Calculated properties

crystal & space group & case & theory & remark & result \\
\hline
clean Ru(0001) & - & surface Ru atom (bonded to 9 Ru, and to W of the adsorbate; level with the adsorbate-free surface's top heavy atom; one of 2 alike) beside the adsorbed product of the step W(CO)5* → W(CO)4* + CO* (earlier: W(CO)6 dissociates at its bond to CO), surface coverage 0.99 nm⁻² & r2SCAN ΔSCF on r2SCAN+rVV10 geometries & its lab check passed, but had no case like this; the product may have lower forms & core-level Ru 3d5/2 binding energy (from the Fermi level, calibrated to one measured line) 279.56 eV; core-level Ru 3d5/2 binding-energy shift (relative to the substrate's own line) -0.43 eV; initial-state part of the Ru 3d5/2 shift (relative to the substrate's own line) -0.34 eV; final-state (screening) part of the Ru 3d5/2 shift (relative to the substrate's own line) -0.09 eV \\
ZnInGaO4 & R3m & Mg on In's site & r²SCAN & - & distance from the Mg atom to its nearest neighbour, O (charge +1) 2.00 Å; displacement of the Mg atom from the lattice site (charge +1) 0.25 Å; distance from the Mg atom to its nearest neighbour, O (charge 0) 2.11 Å; displacement of the Mg atom from the lattice site (charge 0) 0.04 Å; distance from the Mg atom to its nearest neighbour, O (charge -1) 2.14 Å; displacement of the Mg atom from the lattice site (charge -1) 0.00 Å \\
Si-terminated CoSi$_{2}$(111) slab with I substituted at one Si site 6.1 Å below the surface & - & - & RPBE on rescaled rev-vdW-DF2 geometries & the same calculation in rev-vdW-DF2 missed its lab check on pure metals; the thin clean slab is slightly more stable with its upper planes slid & substitution energy (I taken from gaseous HI minus ½ H2, Si returned to solid Si) 3.95 eV \\
near-interfacial (V_O + 2 H) defect in the a-Al$_{2}$O$_{3}$/bixbyite In$_{2}$O$_{3}$(001) heterostructure & - & 4.7 Å inside the bixbyite In$_{2}$O$_{3}$ layer, measured from interface 1 & r²SCAN & one site in one model; the passivant doesn't stay bonded at the defect; not checked against measurements & binding energy (positive if bound) relative to 2 separate atoms of interstitial H 7.3 Å into the bixbyite In2O3 (Fermi level at the VBM of bixbyite In2O3) -0.98 eV; binding energy (positive if bound) relative to 2 separate atoms of interstitial H 7.3 Å into the bixbyite In2O3 (Fermi level at mid-gap of bixbyite In2O3) -0.98 eV \\
aqueous cleavage of the Si-O bond of Si(OSiH3)2(CH3)-OSiH3 (a cluster model of a low-k organosilicate) by water (helped by F⁻) & - & 3 additional explicit H₂O, etchant at 1 mol L⁻¹, associative reaction path & LC-ωPBE-D3(BJ)/SMD//B3LYP-D4 & this method missed its lab check; the change with temperature is unreliable & log10 of the Eyring rate per bond in s⁻¹ (80 °C, 1 mol/L of etchant) -5.1 \\
hydrogen at an interstitial site near the junction of monoclinic-phase HfO$_{2}$(001) and amorphous SiO$_{2}$ & - & in monoclinic HfO$_{2}$, 4.7 Å from interface 1, bonded to 1 O in the +1 charge state and to 3 Hf in the -1 charge state & HSE & one site in one model; this method missed its lab check & transition level above valence band of monoclinic HfO2 (+1/-1) 4.04 eV; transition level below conduction band of monoclinic HfO2 (+1/-1) 1.65 eV; transition level above valence band of amorphous SiO2 (+1/-1) 4.59 eV; transition level below conduction band of amorphous SiO2 (+1/-1) 2.88 eV \\
c-Si & - & substitutional Au adjacent to substitutional C, charge -1, spin 1, about C3v symmetry, nucleus: Si with 4 Si at 2.35 to 2.38 Å, 5.51 Å from the atom with the most spin, mean of 3 alike & DD-PBE0 on HSE06 geometries & - & net spin on the atom (in its Voronoi cell) 0.007 electrons \\
methylated amorphous SiO2 (a model of SiOCH), with 2.8 Si-CH3 and 1.4 OH per nm² & - & reaction O-[C3H9Si]* + SiH2(NEt2)2 → O-SiH2(NEt2)* + [C3H9Si]NEt2 (SiH2(NEt2)2 = bis(diethylamino)silane) at a full inhibitor layer of (dimethylamino)trimethylsilane (bound by SiMe3(NMe2) + H* → SiC3H9* + C2H7N; 0.7 per nm²), 1.45 nm² cell, gas at 10 Pa & transition-state theory on HSE06-D3(BJ)//r2SCAN+rVV10 & not checked against measurements; an unconfirmed saddle; one patch of a glass that a learned potential made; the slab may have a lower form; with estimated vibrations & log10 of the rate constant of the reaction from the adsorbed state in s⁻¹ (250 °C) -8.0 \\
a-InGaZnO (In:Ga:Zn = 4:1:1) & - & O atom (bonded to 3 In and 1 Zn; 3.85 Å from the defect) at an O vacancy holding one H (charge -1; as H on metal; the missing O was bonded to 1 In and 2 Ga; nearest metals Zn at 1.7 Å, In at 1.8 Å, In at 2.3 Å, In at 2.4 Å and Ga at 3.5 Å) & r²SCAN & not checked against measurements; a learned potential made the glass; metals trap two of the electrons, and in HSE06 such forms are almost never as stable as charge +1; without the cell's charged background, about 0.2 eV higher per unit of positive charge; with the core hole its sign may differ & initial-state O 1s binding-energy shift (relative to its element's mean in the defect-free film) 0.07 eV; initial-state O 1s binding-energy shift (relative to the same atom without the defect) -0.12 eV \\
surface reaction NiI(ads) → Ni(ads) + I(ads) on Si-terminated NiSi$_{2}$(111) & - & - & RPBE//rev-vdW-DF2 & this method puts whole depositions too far uphill & reaction energy (each species adsorbed separately) 0.03 eV \\
hydrogenated a-SiCN containing 39 atom % H (Si$_{36}$N$_{22}$C$_{28}$H$_{54}$ supercell) & - & reaction Si-H + H2S → Si-SH + H2 of one molecule with one Si-H bond, attack at Si with 1 H, 1 N and 2 C nearest neighbors, breaking a typical 1.5 Å bond to H, itself attached to 1 Si & rev-vdW-DF2 on r2SCAN+rVV10 geometries & not checked against measurements; the glass is a bond-switching model & energy of the molecule beside the bond before it reacts (relative to the free gas and the empty glass) -0.46 eV \\
ion-pair dissociation of gaseous ScI into Sc⁺ and I⁻ by electron impact & - & - & B2GP-PLYP-D3(BJ)//ωB97X-D3(BJ) & not checked against measurements; a ground state's spin is unsure & thermochemical threshold energy at 0 K 6.61 eV \\